Calculated properties

| Formula | Symmetry | Functional | ρ [g/cm3] | ΔE vs. competing phases [meV atom⁻¹] | Total DOS at the Fermi energy [per eV per atom] |
|---|---|---|---|---|---|
| Er$_{2}$FeOs$_{3}$ | P6$_{3}$/mmc | r²SCAN | 15.43 | 8 | 0.69 |